First-principles data

We ran r2SCAN on PrMnSi [P4/nmm] (remark: 4f moments left out) and found that its magnetization M is 0.22 Bohr magnetons per atom.
When K2Y2Bi2S [I4/mmm] is calculated with r2SCAN+rVV10, the magnetization M is 0.00 Bohr magnetons per atom.
When MoCoPt2 [P4/mmm] is calculated with r2SCAN (remark: the magnetic order is undecided), the magnetization M is 0.12 Bohr magnetons per atom.
When Mn13Fe2 [P-421m] is calculated with r2SCAN, the magnetization M is 0.02 Bohr magnetons per atom.
When K3SmSb2O6 [P-3m1] is calculated with r2SCAN (remark: 4f moments left out), the magnetization M is 0.00 Bohr magnetons per atom.
When ZrGe [Cmcm] is calculated with r2SCAN, the magnetization M is 0.00 Bohr magnetons per atom.
We ran r2SCAN on Ba3MgIr2O9 [P63/mmc] (remark: the magnetic order is undecided) and found that its magnetization M is 0.27 Bohr magnetons per atom.
When NbCoB3 [Cmcm] is calculated with r2SCAN, the magnetization M is 0.00 Bohr magnetons per atom.
We ran HSE06+D3 on CuAuInAlSe4 [I-4] and found that its magnetization M is 0.00 Bohr magnetons per atom.
We ran r2SCAN+rVV10 on Ag2CdZn3Ga2S8 [P1] and found that its magnetization M is 0.00 Bohr magnetons per atom.
When YMg4Ga2 [P42/mnm] is calculated with r2SCAN, the magnetization M is 0.00 Bohr magnetons per atom.
We ran r2SCAN on ScHf5 [P-62m] and found that its magnetization M is 0.00 Bohr magnetons per atom.
We ran r2SCAN on Sr2Ge2Bi [Cmmm] and found that its magnetization M is 0.00 Bohr magnetons per atom.
When NpSe3 [P21/m] is calculated with r2SCAN+rVV10 (remark: the magnetic order is undecided), the magnetization M is 0.00 Bohr magnetons per atom.
We ran r2SCAN on Sr2SnO4 [P42/ncm] and found that its magnetization M is 0.00 Bohr magnetons per atom.
We ran r2SCAN+rVV10 on Ag2Te2S [C2/m] and found that its magnetization M is 0.00 Bohr magnetons per atom.